DFT results

At the r²SCAN level, Ge3 N4 (I4̄3d, #220) shows a m*_DOS (electrons) of 0.23 m₀, a N_C (300 K) of 2.7e+18 cm⁻³, an energy separation to the next conduction band of 1.19 eV, an effective mass of a hole (m*_h) of 1.9 m₀, a valence-band density-of-states effective mass of 23 m₀ and an effective DOS N_v (T = 300 K) of 2.8e+21 cm⁻³.
At the r²SCAN level, O6 Pt2 Zr1 (P3̄1m, #162) shows a m*_DOS (electrons) of 2.2 m₀, a N_C (300 K) of 8.5e+19 cm⁻³, an energy separation to the next conduction band of 0.00 eV, an effective mass of a hole (m*_h) of 3.6 m₀, a valence-band density-of-states effective mass of 12 m₀ and an effective DOS N_v (T = 300 K) of 1.1e+21 cm⁻³.
According to r²SCAN, Mg2 Mn1 Se4 Sr1 (Cmcm, #63) has a m*_DOS (electrons) of 1.3 m₀, a N_C (300 K) of 3.8e+19 cm⁻³, an energy of the next same-spin conduction band above the lowest conduction band of 0.03 eV, an effective mass of a hole (m*_h) of 1.3 m₀, a valence-band density-of-states effective mass of 1.7 m₀ and an effective DOS N_v (T = 300 K) of 5.5e+19 cm⁻³.
According to r2SCAN+rVV10, SrYAgTe3 (P21/m) has a m*_DOS (electrons) of 0.62 m₀, a N_C (300 K) of 1.2e+19 cm⁻³, an energy separation to the next conduction band of 0.36 eV, an effective mass of a hole (m*_h) of 0.58 m₀, a valence-band density-of-states effective mass of 0.98 m₀ and an effective DOS N_v (T = 300 K) of 2.4e+19 cm⁻³.
At the r2SCAN+U level, Fe1 Li4 O6 Ta1 (C2, #5) shows a m*_DOS (electrons) of 20 m₀, a N_C (300 K) of 2.2e+21 cm⁻³, an energy of the next same-spin conduction band above the lowest conduction band of 0.01 eV, an effective mass of a hole (m*_h) of 4.6 m₀, a valence-band density-of-states effective mass of 6.5 m₀ and an effective DOS N_v (T = 300 K) of 4.1e+20 cm⁻³.
At the r2SCAN+rVV10 level, Rb2 S4 Zr1 (Pbca, #61) shows a m*_DOS (electrons) of 11 m₀, a N_C (300 K) of 9.7e+20 cm⁻³, an energy separation to the next conduction band of 0.00 eV, an effective mass of a hole (m*_h) of 1.6 m₀, a valence-band density-of-states effective mass of 4.3 m₀ and an effective DOS N_v (T = 300 K) of 2.2e+20 cm⁻³.
According to r2SCAN+rVV10, CdScInCl6 (P312) has a m*_DOS (electrons) of 4.0 m₀, a N_C (300 K) of 2e+20 cm⁻³, an energy separation to the next conduction band of 0.17 eV, an effective mass of a hole (m*_h) of 1.1 m₀, a valence-band density-of-states effective mass of 1.4 m₀ and an effective DOS N_v (T = 300 K) of 4.2e+19 cm⁻³.
At the r2SCAN+rVV10 level, Rb2CdU3S8 (R3m) shows a m*_DOS (electrons) of 4.6 m₀, a N_C (300 K) of 2.5e+20 cm⁻³, an energy of the next same-spin conduction band above the lowest conduction band of 0.03 eV, a separation between the spin-up and spin-down conduction band minima of 0.84 eV, an effective mass of a hole (m*_h) of 21 m₀ and a valence-band density-of-states effective mass of 10 m₀.
According to r²SCAN, CuTiTeO6 (C2/c) has a m*_DOS (electrons) of 5.3 m₀, a N_C (300 K) of 3.1e+20 cm⁻³, an energy of the next same-spin conduction band above the lowest conduction band of 0.00 eV, an effective mass of a hole (m*_h) of 8.6 m₀, a valence-band density-of-states effective mass of 12 m₀ and an effective DOS N_v (T = 300 K) of 9.8e+20 cm⁻³.
According to r²SCAN, Ag2 Bi1 S4 Sb1 (Imma, #74) has a m*_DOS (electrons) of 1.2 m₀, a N_C (300 K) of 3.2e+19 cm⁻³, an energy separation to the next conduction band of 0.04 eV, an effective mass of a hole (m*_h) of 0.44 m₀, a valence-band density-of-states effective mass of 0.92 m₀ and an effective DOS N_v (T = 300 K) of 2.2e+19 cm⁻³.
At the r2SCAN+rVV10 level, Zr2I3Cl3 (P-62m) shows a m*_DOS (electrons) of 6.1 m₀, a N_C (300 K) of 3.8e+20 cm⁻³, an energy separation to the next conduction band of 0.09 eV, an effective mass of a hole (m*_h) of 0.31 m₀, a valence-band density-of-states effective mass of 4.2 m₀ and an effective DOS N_v (T = 300 K) of 2.2e+20 cm⁻³.
According to r2SCAN+rVV10, As2 Cl9 Rb3 (P3̄m1, #164) has a m*_DOS (electrons) of 1.4 m₀, a N_C (300 K) of 4e+19 cm⁻³, an energy separation to the next conduction band of 0.20 eV, an effective mass of a hole (m*_h) of 1.0 m₀, a valence-band density-of-states effective mass of 1.5 m₀ and an effective DOS N_v (T = 300 K) of 4.6e+19 cm⁻³.
At the r2SCAN+rVV10 level, C₁₁H₉AuCl₃N (P1̄, #2) shows a m*_DOS (electrons) of 15 m₀, a N_C (300 K) of 1.5e+21 cm⁻³, an energy separation to the next conduction band of 0.00 eV, an effective mass of a hole (m*_h) of 14 m₀, a valence-band density-of-states effective mass of 10 m₀ and an effective DOS N_v (T = 300 K) of 7.9e+20 cm⁻³.
According to r2SCAN+rVV10, Cs1 S2 Sm1 (P6₃/mmc, #194) has a m*_DOS (electrons) of 1.2 m₀, a N_C (300 K) of 3.3e+19 cm⁻³, an energy separation to the next conduction band of 0.28 eV, an effective mass of a hole (m*_h) of 1.4 m₀, a valence-band density-of-states effective mass of 3.9 m₀ and an effective DOS N_v (T = 300 K) of 1.9e+20 cm⁻³.
At the r2SCAN+rVV10 level, Br8 Cs1 Tl3 (P3̄m1, #164) shows a m*_DOS (electrons) of 0.54 m₀, a N_C (300 K) of 1e+19 cm⁻³, an energy separation to the next conduction band of 0.92 eV, an effective mass of a hole (m*_h) of 7.5 m₀, a valence-band density-of-states effective mass of 9.0 m₀ and an effective DOS N_v (T = 300 K) of 6.8e+20 cm⁻³.
According to r2SCAN+U, Fe1 In1 O3 (Pnma, #62) has a m*_DOS (electrons) of 0.31 m₀, a N_C (300 K) of 4.3e+18 cm⁻³, an energy of the next same-spin conduction band above the lowest conduction band of 0.39 eV, an effective mass of a hole (m*_h) of 1.3 m₀, a valence-band density-of-states effective mass of 2.3 m₀ and an effective DOS N_v (T = 300 K) of 8.7e+19 cm⁻³.